Simulation summary

We ran HSE06 hybrid DFT on MnH₂CPO₆ [C2/m, no. 12] and found that its calculated E_g is 4.52 eV.